Calculated properties

Q: What does HSE06 give for a (100)-oriented surface of tetragonal ordered CuIn0.5Al0.5Te2 in I-4 (slab thickness = 12.2 Å)?
A: The calculated bandgap is 1.79 eV.

Q: What does r2SCAN give for a (010)-oriented surface of monoclinic Hf5Zr2N2 in C2/m (slab thickness = 6.6 Å)?
A: The work function is 3.45 eV.

Q: What does HISS give for a (100)-oriented surface of orthorhombic Zr2ZnN in Cmcm (slab thickness = 6.5 Å) (remark: doubtful: it includes the strain energy of another functional's geometry)?
A: The surface energy per unit area is 2.25 J/m2.

Task: estimate the rVV10 result for an atomically thin sheet of monoclinic Sn3Se3S in P21/m (1 layer thick).
Answer: E_f -0.30 eV atom⁻¹

Q: What does r2SCAN give for a Sn substitutional on Sc (site 1 of 3) in trigonal ordered Sc0.5In0.5N in P3m1 (substitution level 1/9)?
A: The calculated largest energy gap near the Fermi level is 0.898 eV and the calculated E_gap (HOMO-LUMO) is 0.000 eV.

Task: estimate the SevenNet-l3i5+D3(BJ) (machine-learned potential) result for trigonal ordered Na0.5Li1.5CO3 in P-3m1.
Answer: E_f -1.77 eV atom⁻¹

Task: estimate the PBEsol result for a Sn substitutional on Lu in C-type Lu2Si2O7 (substitution level 1/6).
Answer: substitution energy 6.64 eV

Q: What does HISS give for a (10-10)-oriented surface of hexagonal CaZnGe in P-62m (slab thickness = 11.9 Å)?
A: The average DOS within approximately ±0.2 eV of the Fermi level is 0.140 states/eV per atom.

Q: What does r2SCAN give for a (100)-oriented surface of orthorhombic CuSbTe in Pnma (slab thickness = 12.8 Å)?
A: The CBM depth below vacuum is 3.98 eV.

Task: estimate the PBEsol+DMFT result for a (100)-oriented surface of tetragonal Fe5Ir4 in I4/mmm (slab thickness = 7.8 Å).
Answer: largest lasting magnetic moment of any d shell in the paramagnetic regime 2.728 Bohr magnetons and maximum short-time (τ = 0) d-shell moment 2.899 Bohr magnetons

Task: estimate the PBEsol result for tetragonal Hf2MoIn in P4/mmm.
Answer: E_f -0.24 eV atom⁻¹

Task: estimate the r2SCAN result for a Ba substitutional on K (site 2 of 3) in monoclinic ordered Rb0.5K1.5AuP in Pm (substitution level 1/12).
Answer: calculated largest energy gap near the Fermi level 1.082 eV and calculated E_gap (HOMO-LUMO) 0.000 eV